Computed values

[r²SCAN+rVV10] KSnBiAs2 (R3m): formation energy from the elements = -0.34 eV atom⁻¹